Calculated properties

Within r2SCAN, Os on the Ru site (OsRu) in ZnRuZr₂ (No. 123) (substitution level 1/8) is found to have a density of states within about 0.4 eV of the Fermi energy of 0.479 states/eV per atom.
Ga substituting for Al (10-fold site) in ScV4Al8 (I4/mmm) (1 in 16) was studied in r2SCAN, where its density of states within about 0.4 eV of the Fermi energy equals 0.598 states/eV per atom.
Sn on the Ga site (SnGa) in Ga₆Y₂La (No. 162) (substitution level 1/18) was studied in r2SCAN+SOC, where its density of states within about 0.4 eV of the Fermi energy equals 0.377 states/eV per atom.
Ge substituting for C (next to 3 Mo and 1 Ta) in TaMoSiC3 (P3m1) (1 in 12) was studied in r2SCAN+SOC (remark: doubtful: the average over energy may be far from the value at the Fermi level itself, and can even change the other way), where its density of states within about 0.4 eV of the Fermi energy equals 0.307 states/eV per atom.
The neutral Ag vacancy (VAg) (next to 2 Ag, 3 Al and 7 Zn) in Al₂Zn₄Ag₃ (No. 12) (simulation box of 36 atoms) was studied in LDA, where its density of states within about 0.4 eV of the Fermi energy equals 0.319 states/eV per atom.
Ga on the Si site (GaSi) (site 2 of 5) in Sn₂Si₅C₆Ge (No. 8) (6.67% Ga doping) was studied in HSE06, where its density of states within about 0.4 eV of the Fermi energy equals 0.069 states/eV per atom.
A neutral Sc-on-Pd antisite (next to 3 In and 6 Sc) in Sc3Pd2In4 (P-6) (27-atom cell) was studied in PBEsol, where its density of states within about 0.4 eV of the Fermi energy equals 0.576 states/eV per atom.
Within PBEsol, the neutral Ga vacancy (VGa) in GaIn₃La₃ (No. 2) (simulation box of 28 atoms) is found to have a density of states within about 0.4 eV of the Fermi energy of 0.998 states/eV per atom.
Within PBEsol, a neutral V-on-Si antisite (next to 5 Si, 2 Ti and 3 V) in Ti2VSi6 (C222) (36-atom cell) is found to have a density of states within about 0.4 eV of the Fermi energy of 0.439 states/eV per atom.
Fe substituting for Pt in Pt2Cu2Al (R-3m) (1 in 14) was studied in r2SCAN, where its density of states within about 0.4 eV of the Fermi energy equals 0.515 states/eV per atom, its spin polarization near the Fermi level equals -6.81 %, its total magnetic moment per cell equals 4.244 Bohr magnetons and its largest single-site spin moment (m_max) equals 3.492 Bohr magnetons.
Within PBEsol, the neutral Te self-interstitial (Teᵢ) in Pd₂PtHfTe₈ (No. 156) (simulation box of 36 atoms) is found to have a density of states within about 0.4 eV of the Fermi energy of 0.429 states/eV per atom.
Within HSE06, Y on the Ba site (YBa) in CuBa₂O₃ (No. 71) (25% Y doping) is found to have a density of states within about 0.4 eV of the Fermi energy of 0.196 states/eV per atom.
Ge2SbS3 (P21/m) was studied in rVV10, where its density of states within about 0.4 eV of the Fermi energy equals 0.216 states/eV per atom, its Hill-averaged shear modulus GH equals 12.08 GPa, its Young's modulus E in the Hill approximation equals 30.92 GPa and its ν (Hill average) equals 0.280.
Within LDA, Sn₂MoNb₅ (No. 115) is found to have a density of states within about 0.4 eV of the Fermi energy of 0.994 states/eV per atom.
Within HSE06, a neutral La vacancy in LaYP2 (P4/mmm) (32-atom cell) is found to have a density of states within about 0.4 eV of the Fermi energy of 0.265 states/eV per atom.
Ag₃Pt (No. 221) was studied in r2SCAN, where its density of states within about 0.4 eV of the Fermi energy equals 0.292 states/eV per atom.
Within r2SCAN, MoZrTi₂Te₈ (No. 10) (remark: not the ground state) is found to have a density of states within about 0.4 eV of the Fermi energy of 0.375 states/eV per atom, a spin polarization near the Fermi level of 22.68 % and a largest single-site spin moment (m_max) of 1.899 Bohr magnetons.
La on the Mo site (LaMo) in WC-type molybdenum mononitride (12.5% La doping) was studied in r2SCAN, where its density of states within about 0.4 eV of the Fermi energy equals 0.462 states/eV per atom.
Within optB88-vdW, Cr3Si-type AlMo₃ is found to have a density of states within about 0.4 eV of the Fermi energy of 0.455 states/eV per atom.
Within r2SCAN, Cr substituting for Si in CoNiSi (Pnma) (1 in 8) (remark: doubtful: the average over energy may be far from the value at the Fermi level itself, and can even change the other way) is found to have a density of states within about 0.4 eV of the Fermi energy of 0.812 states/eV per atom.
Pt₂LaMg₂ (No. 69) was studied in WC, where its density of states within about 0.4 eV of the Fermi energy equals 0.493 states/eV per atom.
Ni2Si3 (P63/mmc) was studied in LDA, where its density of states within about 0.4 eV of the Fermi energy equals 0.283 states/eV per atom.
Within HSE06, Zn₄Ba₃Si₄ (No. 12) is found to have a density of states within about 0.4 eV of the Fermi energy of 0.224 states/eV per atom.
A neutral Se vacancy (site 8 of 8) in Hf2ZrTiSe8 (P3m1) (36-atom cell) was studied in rVV10, where its density of states within about 0.4 eV of the Fermi energy equals 0.397 states/eV per atom.